Calculated properties

ordered Zr$_{0.2}$Hf$_{0.8}$N [I4/mmm] | PET-OMat-S (machine-learned potential) | elastic constant C$_{44}$ 103.1 GPa | ν$_{H}$ 0.274 | v$_{L}$ (polycrystal) 5.898 km/s | transverse wave speed c$_{T}$ in a polycrystalline solid 3.289 km/s | Debye temperature from elastic wave velocities 479.7 K